Computed values

MoSi2 (P6222), C40 structure, in tension along [0001], other stresses relaxed by r²SCAN (remark: treated as a metal, though r2SCAN gives it a small gap) → small-strain Young's modulus 384 GPa
BeO (No. 186), wurtzite phase, under uniaxial tensile stress in the [0001] direction by r²SCAN → small-strain Young's modulus 466 GPa